When La-site Ba (BaLa) in La-Au compound LaAu₅ (P6/mmm) (substituted fraction x = 1/6) is calculated with r²SCAN, the substitution energy is 0.12 eV.
When the (110) surface of Ta3In (P4/mmm) (9.6 Å film) is calculated with SG4, the density of states within about 0.2 eV of the Fermi level is 0.824 states/eV per atom.
We ran PBEsol on magnesium lead tin sulfide (MgPb₃SnS₅) (R3m) and found that its lowest optical phonon at the zone centre (negative if imaginary) is 36.06 cm⁻¹.
We ran PBEsol on rubidium potassium iodide (RbK₂I₃) (P3̄m1) and found that its elastic Debye temperature is 123.0 K.
We ran HISS on W substituting for V (site 1 of 2) in TaV3Mo4 (Pmmm) (1 in 12) and found that its density of states within about 0.4 eV of the Fermi level is 0.633 states/eV per atom.
We ran PET-OMat-S (machine-learned potential) on Mg2NiGa3 (Cmcm) and found that its volume is 16.5 Å³/atom.
We ran r2SCAN+rVV10 on neutral Xe at an interstitial site (Xeᵢ) in Mg-Ti-Ga compound Mg₂TiGa (P4/mmm) (32-atom simulation cell, with respect to the elemental phases) and found that its formation energy is 8.73 eV.
When Ti2TaNi (P4/mmm) is calculated with vdW-DF2, the density of states within about 0.4 eV of the Fermi level is 1.037 states/eV per atom.
We ran MS1 on La2Ni3AuAs4 (P-4m2) and found that its density of states within about 0.4 eV of the Fermi level is 0.430 states/eV per atom.
We ran PBEsol on the (110) surface of Ni2AuCu (P4mm) (3.8 Å film) and found that its work function is 5.16 eV.
When a (110)-oriented surface of scandium platinum silicide (ScPt₂Si) (Cmcm) (t_film = 3.4 Å) is calculated with LDA (remark: doubtful), the density of states within about 0.2 eV of the Fermi level is 0.427 states/eV per atom.
When ordered Mg₀.₂Cd₀.₈O (I4̄) is calculated with PBEsol (remark: without LO-TO splitting), the highest zone-center phonon is 512 cm-1.
We ran r2SCAN0 on Ge-site Pb (PbGe) in chalcopyrite ZnGeAs₂ (substituted fraction x = 1/10) and found that its computed widest gap near the Fermi level is 1.808 eV and its computed gap between filled and empty levels is 1.808 eV. Measurements on undoped ZnGeAs2 (chalcopyrite, I-42d) find a band gap of 1.15 eV (at Γ).
When Ba₄SO₃ (P4̄3m) is calculated with PBEsol, the electron effective mass is 0.39 m_e.
When a sheet of Pt5Se9Te (Cm) (1 layer) is calculated with PET-OMat-S (machine-learned potential) (remark: doubtful: it includes the strain energy of another functional's geometry), the formation energy is -0.38 eV/atom.
We ran r²SCAN on a neutral Ni vacancy (VNi) (6-fold site) in silver nickel telluride (AgNi₅Te₈) (I4̄m2) (28-atom supercell) and found that its mean outward shift of the defect site's first shell of neighbours is -0.004 Å and its largest shift of a host atom is 0.146 Å.